Simulation summary

| Compound | Space group | System | Functional | Remark | Result |
|---|---|---|---|---|---|
| CHOH/Pt(111) | - | - | rev-vdW-DF2 | this method missed its lab check | formation energy (against CH4(g), H2O(g) and H2(g)) 0.99 eV |
| GeSi3 | P-4m2 | Cu on Ge's site, an ordered alloy | DD-RSH-CAM | this method missed its lab check on levels | emission width at 300 K (hole capture at charge -1) 0.23 eV |
| surface reaction N2O_ads → N2_ads + O_ads on single-crystal Rh(111) | - | - | harmonic transition-state theory on optB88-vdW//rev-vdW-DF2 | the same calculation in rev-vdW-DF2 missed its lab check on barriers | log10 of the forward rate constant in s⁻¹ (200 °C) 12.8; log10 of the forward rate constant in s⁻¹ (300 °C) 13.0; log10 of the forward rate constant in s⁻¹ (400 °C) 13.1; log10 of the backward rate constant in s⁻¹ (300 °C, per site at unit coverages) -10.9; log10 of the reaction probability per collision from the gas (300 °C) 0.0 |
| gaseous CuI | - | name: copper monoiodide | binary-encounter-Bethe (BEB) theory on Hartree-Fock orbitals with an ωB97M-V threshold | not checked against measurements; its ionization threshold is unsure; Hartree-Fock's electronic state may differ from DFT's | electron-impact ionization rate coefficient (Maxwellian electrons, kT = 2 eV) 8.3e-16 m³/s; electron-impact ionization rate coefficient (Maxwellian electrons, kT = 3 eV) 4.9e-15 m³/s; electron-impact ionization rate coefficient (Maxwellian electrons, kT = 5 eV) 2.3e-14 m³/s; electron-impact ionization rate coefficient (Maxwellian electrons, kT = 10 eV) 8.9e-14 m³/s |
| amorphous In2O3 | - | O atom (bonded to 4 In; 2.76 Å from the defect) at interstitial H (charge -1; as a hydroxyl; nearest metals In at 2.4 Å, In at 2.5 Å, In at 2.6 Å, In at 2.8 Å and In at 3.1 Å) | LAK on r²SCAN geometries | such values missed their lab check; a learned potential made the glass; the structure isn't a minimum in HSE06; metals trap two of the electrons, and in HSE06 such forms are almost never as stable as charge +1; includes a lasting rearrangement of the glass | quadrupole coupling C_Q of ¹⁷O 5.22 MHz |
| H⁻ formation from gaseous BH2 by electron-induced ion-pair dissociation, leaving BH⁺ | - | - | PBE0-D3(BJ)//ωB97X-D3(BJ) | not checked against measurements | thermochemical threshold energy at 0 K 12.67 eV |
| Nb7P4 | C2/m, No. 12 | r2SCAN structure, axes b < c < a | DFT-PBEsol | - | product ρλ of resistivity and mean free path (constant mean free path, from the conductivity's mean over directions) 21.6 ×10⁻¹⁶ Ω m² |
| O on S's site beside a vacancy of S across the layer in free-standing monolayer 2H-MoS2 | - | - | DFT-HSE06 | a charge is only barely stable; such values missed their lab check | transition level above valence band (+1/0) 0.07 eV; transition level below conduction band (+1/0) 2.15 eV; transition level relative to the vacuum level (+1/0) -6.31 eV |
| homogeneous gas reaction RuO4 + NH3 → RuO2(NH2O)(OH) (addition route) | - | - | r²SCAN-D4//ωB97X-D3(BJ) | not checked against measurements; part of the path wasn't followed, so the barrier may be higher | activation enthalpy at 298 K (from separated reactants, singlet path) 82.0 kJ/mol |
| a-SiO_x with x = 1.5 (simulation cell: Si44O66) | - | reaction Si-Si + NH3 → Si-NH2 + H-Si of one molecule with one Si-Si bond, mean over 3 typical bonds | PBE0-D3(BJ) on r²SCAN+rVV10 geometries | the same calculation in r2SCAN+rVV10 missed its lab check on reaction energies; the glass is a bond-switching model; many such bonds gave no path | reaction energy (from the free gas and the empty glass, negative if favourable) 0.52 eV |
| gaseous HfCl4(C2H4) | - | name: tetrachloro(ethylene)hafnium | ωB97M-V//ωB97X-D3(BJ) | not checked against measurements; DFT may falsely share the charge between the ion's pieces | adiabatic ionization energy (the cation is in loosely held pieces) 9.78 eV |
| gas-phase ion-pair formation e⁻ + Zr(vinyl)4 → Zr(vinyl)3⁺ (rearranged) + C2H3⁻ + e⁻ | - | - | r²SCAN-D4//ωB97X-D3(BJ) | not checked against measurements | thermochemical threshold energy at 0 K 8.09 eV |
| Ir | Fm-3m, No. 225 | unsupported (110) film with a thickness of 0.68 nm, made, 5 atomic layers, with 9.5 N atoms/nm² adsorbed in an ordered layer on the top face, 300 K, current along [1-10] | PBEsol + non-self-consistent spin-orbit coupling on rescaled r²SCAN geometries | not checked against measurements | ballistic conductance per width 10.9 G₀/nm; ballistic conductance per cross-sectional area 1.24 ×10¹⁵ S/m²; ratio to the bulk's ballistic conductance per area 0.639; ratio to the bulk's conductivity (at the same constant relaxation time) 0.401 |
| Si in place of C close to the boundary between the SiO2 film and the 4H-SiC(1-100) substrate | - | 0.2 Å into the amorphous SiO2 from interface 1, at a site bonded to 1 O + 3 Si | DFT-HSE06 | one site in one model; this method missed its lab check | isotropic Si-29 hyperfine coupling of the atom with the most spin (charge state +1) -43.9 MHz |
| β-Ga2O3 | - | H_i-Ca_Ga associate, charge 0, at a 6-fold site of Ga, C1 symmetry | HSE06 at r²SCAN's lattice | - | bond length H-O (at the defect, 80-site cell, one k-point) 0.998 Å; distance H···O (to the nearest acceptor that the defect's H faces, 80-site cell, one k-point) 1.635 Å |
| interstitial N inside the layer in free-standing monolayer ZrNCl (β) | - | - | dielectric-dependent range-separated hybrid r²SCAN | one charge is never the lowest in HSE06 (negative U); such values missed their lab check | transition level above valence band (+1/0) 1.90 eV; transition level below conduction band (+1/0) 1.98 eV; transition level relative to the vacuum level (+1/0) -6.07 eV; transition level above valence band (0/-1) 2.02 eV; transition level below conduction band (0/-1) 1.86 eV; transition level relative to the vacuum level (0/-1) -5.95 eV |
| AlN(10-10), with one F on each top Al and one H on each top N, after adsorbing 1.1 HF per nm² | - | removal of one surface atom as AlF3(g), 0.93 nm² cell | RPBE//r²SCAN+rVV10 | not checked against measurements; an upper bound | removal energy (at the easiest site found, with any ligands taken from the surface) 2.84 eV |
| clean Ru(0001) | - | methoxo(methyl)bis(methylcyclopentadienyl)hafnium adsorbed on a full inhibitor layer of (dimethylamino)trimethylsilane (bound by SiMe3(NMe2) → SiC5H14N* + ½ H2; 1.9 per nm²), 1.57 nm² cell, gas at 10 Pa | transition-state theory on rev-vdW-DF2//r²SCAN+rVV10 | not checked against measurements; with estimated vibrations | log10 of the equilibrium fractional coverage by the intact molecule, ignoring reactions (250 °C) -10.3 |
| BN | F-43m, No. 216 | (110) APB, after sliding sideways from the ideal structure, under 3% tensile strain along the plane's normal, counting the work against that constant stress | LDA on r²SCAN geometries | not checked against measurements | fault energy 5811 mJ/m² |
| O vacancy plus 2 F near the a-SiO2/a-InGaZnO4 heterointerface, model 2 | - | 0.5 Å into the amorphous InGaZnO4 from interface 2 | DFT-HSE06 | one site in one model | net spin moment (charge state 0) 0.00 μB |
| AlPt | P2_13, No. 198 | point defect C_i | r²SCAN + defect scattering theory | not checked against measurements; only the initial slope, as a whole at.% may add far less; may not be converged with the cell's size | residual resistivity in the dilute limit 148 μΩ cm per at.% |
| Mn_Mo point defect in suspended monolayer 2H-MoSe2 | - | - | rev-vdW-DF2 | its spin or shape changed in this method; not checked against measurements | formation energy when neutral (from α-Mn and bcc Mo) 1.61 eV |
| the reaction Ta(CH3)Cl2* → TaCl2* + CH3* on Si-terminated TaSi2(10-12) | - | - | harmonic transition-state theory on optB88-vdW//rev-vdW-DF2 | the same calculation in rev-vdW-DF2 missed its lab check on barriers; the surface itself rearranges | log10 of the forward rate constant in s⁻¹ (200 °C) 6.6; log10 of the forward rate constant in s⁻¹ (300 °C) 7.8; log10 of the forward rate constant in s⁻¹ (400 °C) 8.6 |
| amorphous HfO2 on amorphous In3GaZn2O8 | - | Zn atom (bonded to 4 O at 1.93 to 2.02 Å; 7.0 Å into the amorphous In3GaZn2O8 from the interface) in a stack | HSE06 ΔSCF | atoms' shifts narrowly missed their lab check; one small model of the interface | core-level Zn 2p binding-energy shift (relative to the mean line inside the amorphous In3GaZn2O8) 0.03 eV |